Computed values

TiTa<sub>3</sub>NbC<sub>5</sub> (R3m) (uniaxial strain ∥ [0001]: -1%) was studied in DFT-PBEsol, where its volume equals 10.7 Å³ per atom.